Computed values

| Compound | Space group | Method | Vzz(Ag) [×10²¹ V/m²] | (Vxx − Vyy)/Vzz at the Ag site | Vzz(Zn) [×10²¹ V/m²] | (Vxx − Vyy)/Vzz at the Zn site | Zn quadrupolar coupling magnitude [MHz] | Highest-frequency Zn NQR line [MHz] |
|---|---|---|---|---|---|---|---|---|
| PtAgAuZn intermetallic | P4mm | r²SCAN | -2.19 | 0.00 | -1.18 | 0.00 | 3.49 | 1.05 |